Simulation summary

Calculations on an individual tantalum atom on a bare (0001)-oriented alpha-Al2O3 substrate with r2SCAN+rVV10 yield a distance to the nearest O atom (at the easiest hop's saddle) of 2.07 Å, a height above the clean surface's outermost atom (at the easiest hop's saddle) of 1.66 Å, a Bader charge (at the easiest hop's saddle) of 0.40 e and a magnitude of its Hirshfeld spin moment (at the easiest hop's saddle) of 2.74 μB.
Calculations on a single Sb adatom on clean MgO(100) with r2SCAN+rVV10 yield a distance to the nearest O atom (at its lowest site) of 2.16 Å, a height above the clean surface's outermost atom (at its lowest site) of 2.25 Å, a Bader charge (at its lowest site) of -0.20 e and a magnitude of its Hirshfeld spin moment (at its lowest site) of 0.77 μB.